Calculations on a two-dimensional (2D) nanosheet of SnGeO3 [R-3] (2-layer-thick film) with r²SCAN+rVV10 yield a hole mass (harmonic mean over directions) of 1.898 m_e.

With Stillinger-Weber (force field), we obtain for Zn3S2Te [P3m1] a volume of 22.9 Å³/atom.

With MS0, we obtain for NaHgF3 [R3c] a mean electron effective mass of 0.48 m_e.

With r2SCAN, we obtain for a Se_Cl center (site 2 of 3) in La4InCl5 [P-1] (substituted fraction x = 1/20) a density of states within about 0.4 eV of the Fermi level of 0.469 states/eV per atom.

With PET-OMat-S (machine-learned potential), we obtain for a (10-10)-oriented surface of Y3MnAl3Si2 [P-62m] (thickness t = 5.9 Å) (remark: not the ground state) a surface energy of 1.29 J/m2.

Calculations on a (1 1 0)-oriented surface of LaYAg2 [Fm-3m] (thickness t = 13.0 Å) with SOGGA yield a work function of 2.99 eV.

With LDA, we obtain for a neutral Vac_Zn center in MgCdZnSe3 [P3m1] (calculated in a cell of 54 atoms) (remark: doubtful: the moment doesn't fit the electron count, so bands are partly filled on this k-mesh) a net spin moment of the cell of 0.871 μB and a largest spin moment on one atom of 0.174 μB.

With PBEsol, we obtain for SrCaAg2O4 [P-1] a bulk modulus of 97 GPa.

Calculations on ZrTaSi [I4/mmm] with r2SCAN yield a lattice constant a of 3.844 Å, a lattice constant c of 14.73 Å, a density of 9.159 g/cm³, a mean distance to the nearest neighbour of 2.751 Å and a shortest distance between two atoms of 2.718 Å.

With HSE06, we obtain for the (110) surface of Pd3AuZn4 [P4/mmm] (6.1 Å film) a work function of 4.47 eV.

Calculations on the (110) surface of HfZr2CN2 [I4/mmm] (4.6 Å film) with MS-B86bl (remark: doubtful: it includes the strain energy of another functional's geometry) yield a surface energy of 1.59 J/m2.

With HSE06, we obtain for Ce substituting for Sr in Ruddlesden-Popper Sr2TiO4 [I4/mmm] (1 in 10) (remark: doubtful) a net spin moment of the cell of 1.5 μB and a largest spin moment on one atom of 0.961 μB.